formula	space group	functional	remark	lowest ω_opt(Γ) (< 0 if imaginary) [cm^-1]
SnSTe	I212121	DFT-LDA	doubtful: it relaxed to a cell whose proportions differ from the given one's by over 8%	-37.81